[r2SCAN] half-Heusler NbIrSn, temperature: 300 K: frequency below which heat is carried (50%) = 69 cm-1, frequency below which heat is carried (90%) = 166 cm-1